Computed values

With r2SCAN+rVV10, harmonic, we obtain for Pt3Te8 [No. 148] an RMS displacement of Te along one axis at 298 K (r2SCAN+rVV10) of 0.0934 angstrom.